First-principles data

Compound	Symmetry	System	Theory	Remark	Result
zircon (ZrSiO4)	-	N–vacancy defect pair (N(O)–V(O)), minimum-energy configuration at every charge state	HSE06	the spin is unsure; the pair may not be bound; not checked against measurements	minimum principal component of the elastic dipole tensor, charge state -3, Fermi level at the valence band maximum (positive for expansion) 6.2 eV; intermediate principal value of the force dipole tensor (elastic dipole, positive for dilation of the crystal) in the -3 charge state, EF at the valence band top 7.4 eV; largest elastic dipole eigenvalue at charge -3, Fermi energy at the valence-band maximum (positive if the lattice expands) 18.1 eV
zinc-blende gallium phosphide	F-43m	Bi dopant on a P site (Bi(P))	DD-RSH-CAM	-	emission bandwidth at 300 K for electron capture by a center of charge +1 0.25 eV
aqueous conversion of [As(H2PO4)2(OH)4]⁻ (octahedral, singlet, ligand bound by 2 phosphoryl O, protonated at phosphoryl O ×4) to [As(HPO4)(H2PO4)(OH)3]⁻ (trigonal bipyramidal, singlet, ligand bound by 2 phosphoryl O, protonated at phosphoryl O ×3)	-	balanced by liquid water; ligand, in any protonation state: phosphate	LC-ωPBE-D3(BJ)/SMD//B3LYP-D4 with no outer waters	not checked against measurements	ΔG°(25 °C) 13.7 kJ mol⁻¹
H solute at the Mo(110)∥BLG coincidence-lattice interface	-	1 solute atom/1.12 nm², supercell matching 16:22 surface cells, rotation θ = 6.2°, ε(graphene) = -0.1%, -2.6%	r2SCAN+rVV10	the same calculation in r2SCAN missed its lab check; an idealized interface, with no sites tried inside the graphene	Rice-Wang strengthening energy per solute atom (negative if embrittling) with the solute on the graphene fracture surface 1.72 eV; change in the work of separation per unit interface area, solute segregated to the graphene fracture surface 0.25 J/m^2
amorphous In-Ga-Zn-O (In:Ga:Zn = 1:4:1)	-	Ga atom (bonded to 4 O; 3.66 Å from the defect) at an O vacancy (charge 0; the missing O was bonded to 2 Ga and 1 Zn; nearest metals Ga at 1.6 Å, Zn at 1.7 Å, Ga at 2.2 Å, Ga at 2.6 Å and In at 3.3 Å)	r2SCAN	such values missed their lab check; a learned potential made the glass	⁷¹Ga quadrupole coupling constant (C_Q) 11.3 MHz; asymmetry parameter η of the electric field gradient tensor 0.85
Si(001)-2×1 with all other surface sites capped by H	-	band of the scissor of GeH2 bonded to two Ge (one mode per cell) at the reacting site after the step Ge2H6(g) → Ge2H5* + H* (at the two atoms of one dimer (bare Si and bare Ge)), cell area 2.4 nm²	PBEsol	not checked against measurements; the product may have lower forms; rough, from few k-points	sum of the two in-plane components of the infrared intensity per cell 24 km/mol
adsorbate-free Mo (110) facet	-	C atom (bonded to 3 H and N; one of 3 alike) of intact adsorbed AlH3(NMe3), coverage 0.89 × 10¹⁴ cm⁻²	r2SCAN ΔSCF on r2SCAN+rVV10 geometries	not checked against measurements; at best metastable, as a reacted form is lower; the hole is probably overscreened in this small cell; a charge-transfer final state, so the main line may lie higher	core-level C 1s binding-energy shift (relative to C bonded to 3 H and N in gaseous AlH3(NMe3), after adding the adsorbate-free surface's work function) 0.06 eV; final-state (screening) part of the C 1s shift (relative to C bonded to 3 H and N in gaseous AlH3(NMe3), after adding the adsorbate-free surface's work function) -1.51 eV
CuAu-I ordered InGaAs2	P-4m2	Be dopant on a Ga site (Be(Ga)), In and Ga in alternate (001) planes (the real alloy is mostly random), charge -1, D2d symmetry, local vibrational mode: the 2nd highest of 2	PBEsol at r2SCAN's lattice	-	ω_harm (64-site cell, 1 k-point) 432 1/cm
amorphous InGaZnO4	-	In atom (neighbours O at 2.10, 2.17, 2.21, 2.30 and 2.57 Å; nearest metal Zn at 3.05 Å; 1.95 Å from the defect) with the most spin in its sphere at an O vacancy holding one H (charge 0; as H on metal; the missing O was bonded to 2 In and 1 Zn; nearest metals In at 2.0 Å, In at 2.0 Å, Zn at 2.2 Å, Ga at 2.9 Å and Ga at 3.0 Å)	LAK on r2SCAN geometries	not checked against measurements; a learned potential made the glass; it may ionize in a larger cell; the isotropic part lacks core polarization; this form is never the stable one in HSE06	isotropic ¹¹⁵In HFCC 2526 MHz; weakest principal hyperfine coupling to the indium-115 nucleus 2453 MHz; ¹¹⁵In A-tensor principal value (middle by absolute value) 2458 MHz; ¹¹⁵In hyperfine coupling tensor principal component (largest in magnitude) 2666 MHz
ferroelectric Pca2_1 Hf0.5Zr0.5O2(001) film sandwiched between N-terminated TiN(111) electrodes under short-circuit conditions	-	8 cation planes thick, ordered alloy, rock-salt TiN strained to fit the film, abrupt single-domain model, polarization counted from cubic fluorite, with 1/2 H added for each outermost cation at its top interface, at the top electrode	LDA on r2SCAN+rVV10 geometries	the same calculation in r2SCAN+rVV10 missed its lab check; an electrode reconstructed; includes any change in the interface's bonding	change in electron Schottky barrier height on polarization reversal (P away from minus toward the electrode) -1.81 eV
reaction Ru(Me-amd)2(CO)2* + H* → Ru(Me-amd)(CO)2* + HMe-amd* on Ru/Si-terminated CsCl-type RuSi(110)	-	HMe-amd: N,N'-dimethylacetamidine, Me-amd: N,N'-dimethylacetamidinate	harmonic transition-state theory on r2SCAN+rVV10//rev-vdW-DF2	the same calculation in rev-vdW-DF2 missed its lab check on barriers; the saddle is only one stage's, and another may be higher; the barrier may be far too high, as the path may not begin at the reactant's lowest pose; DFT didn't follow the whole path	log10 of the site-normalized forward rate constant in s⁻¹ at unit coverages, 200 °C 6.4
the gas-phase dissociative ionization e⁻ + BMe2(OPh) → BMe(OPh)⁺ + CH3 + 2 e⁻	-	-	B2GP-PLYP-D3(BJ)//ωB97X-D3(BJ)	not checked against measurements	thermodynamic threshold (T = 0 K) 10.00 eV
β-phase Si3N4(0001), clean and reconstructed	-	one impact of a neutral 25 eV H atom, normal incidence, aim offset 0.1 Å from the highest Si atom, miss distances 0.10 Å from Si 0.6 Å under the top and 1.66 Å from N at the top, slab 0 K, depth below the host's highest atom, negative above	r2SCAN molecular dynamics	the pseudopotentials make the closest collision's repulsion too low; one trajectory, not a mean	instantaneous slab kinetic energy (t = 0.1 fs) 0.00 eV; instantaneous slab kinetic energy (t = 1 fs) 0.00 eV; instantaneous slab kinetic energy (t = 1.9 fs) 0.00 eV; instantaneous slab kinetic energy (t = 2.9 fs) 0.00 eV; instantaneous slab kinetic energy (t = 4 fs) 0.69 eV; instantaneous slab kinetic energy (t = 4.6 fs) 2.03 eV
hexagonal gallium nitride	-	Cd–Cd defect pair (Cd(Ga)–Cd(Ga)), total magnetization (μB): 1 for q = -1, 0 for q = -2	DD-r2SCAN	the pair isn't bound at some charges	(-1/-2) CTL above the VBM 1.59 eV; (-1/-2) CTL below the CBM 2.10 eV
4H-silicon carbide	-	Au interstitial (Au(i)), 4H polytype, charge +2, spin 1/2, about Cs symmetry, nucleus: Si with 4 C at 1.84 to 1.89 Å, 1.84 Å from the atom with the most spin, mean of 2 alike	DD-PBE0 on HSE06 geometries	the isotropic part lacks core polarization	isotropic hyperfine interaction with the ²⁹Si nucleus 20.6 MHz; ²⁹Si dipolar hyperfine coupling T (A∥ = a_iso + 2T) 0.27 MHz
protonolysis reaction Pt(CH2CHCH2)2(g) + HBr(g) → Pt(CH2CHCH2)Br(g) + CH3CHCH2(g)	-	-	ωB97X-D3(BJ)	-	Pt-Br bond length in the first product (bond formed by the reaction) 2.36 angstrom; Mayer bond order (MBO) of the newly formed Pt–Br bond in the first product 0.95; Pt Hirshfeld charge (first product) 0.23 e; length of the newly formed H–C bond in the second product 1.10 angstrom; Mayer bond order between the newly bonded H and C atoms in the second product 0.96